Computed values

Formula  Symmetry  Functional  Remark  Result
Ni3OF5  No. 1  r²SCAN+U  -  nearest neighbours (Ni–O) 1.93 Å; nearest neighbours (Ni–F) 1.98 Å
LaMgPdSn2  No. 119  r²SCAN  -  interband ε2 (3 eV) 11; interband ε2 (5 eV) 9.1
Ba2AgGa4Si3  No. 115  r²SCAN  -  nearest neighbours (Ga–Si) 2.58 Å; nearest neighbours (Ag–Ga) 2.66 Å; nearest neighbours (Ba–Ga) 3.45 Å
KTl2PaS4  No. 10  r²SCAN+rVV10  -  hole mass (at 7° from c) 0.41 m_e; hole mass (along b) 0.90 m_e; hole mass (at 7° from the normal to the bc plane) 3.3 m_e
NaUTiO5  C2/c  r²SCAN+U  -  energy above hull 37 meV/atom; density 5.02 g/cm³
rubidium hexafluorohafnate(IV)  No. 164  r²SCAN  -  quadrupole coupling size (Hf) 869 MHz; highest NQR line (Hf) 186 MHz; field gradient Vzz (F) 2.55 ×10²¹ V/m²; field gradient's asymmetry (F) 0.32
KUO2(NO3)3  No. 15  r²SCAN  -  r2SCAN gap without the coupling 2.95 eV
LiMgPdSn  No. 216  r²SCAN  -  wavelength (dip in reflectance) 610 nm; reflectance (dip in reflectance) 5 %
PtAu2  No. 139  r²SCAN  -  mean Bader charge (Pt) -0.07 e; mean Bader charge (Au) 0.04 e
SrAu11Ga  No. 12  r²SCAN  -  states at the Fermi level per eV per atom of its element (Sr 4d) 0.28; states at the Fermi level per eV per atom of its element (Au 5d) 0.072; states at the Fermi level per eV per atom of its element (Ga 4s) 0.083; states at the Fermi level per eV per atom of its element (Ga 4p) 0.40
Y6CO2N3  C2/m  r²SCAN  metallic, and in good metals electrons carry most of the heat  bulk over shear modulus 1.36; longitudinal sound speed 7.34 km/s; transverse sound speed 4.48 km/s; mean sound speed 4.94 km/s; Debye temperature 601 K; minimum lattice thermal conductivity 1.5 W/(m K)
FeSe4O10  Pnc2  HSE06  -  sizes of the largest moments within atomic spheres (Fe) 4.05 μB; sizes of the largest moments within atomic spheres (O) 0.18 μB